| Compound | System | Method | Remark | Result |
|---|---|---|---|---|
| initially bare Al(111), after adsorbing 14.5 F per nm² | 0.83 nm² cell | r²SCAN+rVV10 | a rebuilt layer, which a real surface needn't reach; from a provisional projection | mean ICOHP of the intact back bonds to Al before the modification (lifted surface Al bonded to 5 F of the added atoms) -2.21 eV; mean ICOHP of the intact back bonds to Al after the modification (lifted surface Al bonded to 5 F of the added atoms) -0.71 eV |
| AlN(10-10), with one OH on each top Al and one H on each top N, after adsorbing 8.6 HF per nm² | in-plane supercell area: 0.93 nm2 | r²SCAN+rVV10 | a rebuilt layer, which a real surface needn't reach; from a provisional projection; the starting surface has a lower form | mean ICOHP of the intact back bonds to Al before the modification (lifted surface N bonded to 1 H of the added atoms) -5.42 eV; mean ICOHP of the intact back bonds to Al after the modification (lifted surface N bonded to 1 H of the added atoms) -4.44 eV |
| rearranged F-containing amorphous Al$_2$O$_3$ after adsorption of 7.2 HF/nm² | in-plane supercell area: 1.11 nm2 | r²SCAN+rVV10 | a rebuilt layer, which a real surface needn't reach; from a provisional projection; one patch of a glass that a learned potential made | mean ICOHP of the intact back bonds to Al before the modification (surface O bonded to 1 H of the added atoms) -6.19 eV; mean ICOHP of the intact back bonds to Al after the modification (surface O bonded to 1 H of the added atoms) -5.70 eV |